{"formula": "cubic Li2PdH6", "sg": "Fm-3m", "xc": "PET-OMAD-S (machine-learned potential)", "remark": "without LO-TO splitting", "top optical phonon [cm-1]": 1991}
{"formula": "orthorhombic MgHgBeS3", "sg": "Imm2", "case": "-3% (001) biaxial strain", "xc": "TASK", "theoretical smallest direct gap [eV]": 2.686}
{"formula": "TiW2C2", "sg": "Immm", "xc": "GGA-PBEsol", "remark": "without LO-TO splitting", "top optical phonon [cm-1]": 715}
{"formula": "tetragonal ordered CdS0.25Te0.75", "sg": "I-42m", "xc": "PBEsol+D3", "hole mass (harmonic mean over directions) [m_e]": 0.216}
{"formula": "CdI2-type hafnium disulfide", "case": "pressure: 4 GPa", "xc": "r2SCAN+D3(BJ)", "lowest optical phonon at the zone centre (negative if imaginary) [cm⁻¹]": 172.5, "mean lattice thermal conductivity at 300 K [W/(m K)]": 17.35, "lattice thermal conductivity across the c axis at 300 K [W/(m K)]": 22.43, "lattice thermal conductivity along the c axis at 300 K [W/(m K)]": 7.176, "mean lattice thermal conductivity at 300 K with a single isotope of each element [W/(m K)]": 17.55}
{"formula": "hexagonal ZrPdGe", "sg": "P63mc", "xc": "PET-MAD-S 1.6 (machine-learned potential)", "energy of formation [eV/atom]": -0.9}
{"formula": "AuHg2BSe4", "sg": "I-4", "xc": "TM", "energy of formation [eV/atom]": 0.0}
{"formula": "trigonal ordered Cd0.625Hg0.375S", "sg": "P3m1", "case": "-2% (0001) biaxial strain", "xc": "GGA-PBEsol", "lowest optical phonon at the zone centre (negative if imaginary) [cm⁻¹]": 15.66}
{"formula": "In2Ga3P3S3", "sg": "Pmm2", "xc": "GGA-PBEsol", "remark": "without LO-TO splitting", "top optical phonon [cm-1]": 377}
{"formula": "cubic RhPtGe", "sg": "F-43m", "xc": "PET-OMat-S (machine-learned potential)", "remark": "without LO-TO splitting", "top optical phonon [cm-1]": 235}
{"formula": "trigonal LuHfSbO6", "sg": "P312", "xc": "SevenNet-0+D3(BJ) (machine-learned potential)", "elastic constant C44 [GPa]": 82.24, "Poisson's ratio (Hill average)": 0.295, "longitudinal speed of sound in a polycrystal [km/s]": 5.445, "transverse speed of sound in a polycrystal [km/s]": 2.935, "elastic Debye temperature [K]": 417.3}
{"formula": "orthorhombic YZrIr2Ga", "sg": "F222", "xc": "GGA-PBEsol", "density of states within about 0.4 eV of the Fermi level [states/eV per atom]": 0.678, "highest zone-centre vibration of the computed cell [cm⁻¹]": 267.8}
{"formula": "monoclinic LaHS2", "sg": "P21/m", "xc": "GGA-PBEsol", "lowest optical phonon at the zone centre (negative if imaginary) [cm⁻¹]": -147.9, "mean electronic relative permittivity": 5.788, "long-wavelength refractive index (mean over directions)": 2.406}
{"formula": "hexagonal gallium nitride", "xc": "evGW0@r2SCAN", "theoretical smallest direct gap [eV]": 3.464, "observed": "band gap 3.39 eV (bulk)"}
{"formula": "In5As2Sb3", "sg": "R-3m", "xc": "MVS", "density of states within about 0.2 eV of the Fermi level [states/eV per atom]": 0.433}
{"formula": "B20 RuGe", "sg": "P213", "case": "[111] axis strained uniaxially by +2%", "xc": "r²SCAN", "lowest optical phonon at the zone centre (negative if imaginary) [cm⁻¹]": 116.8}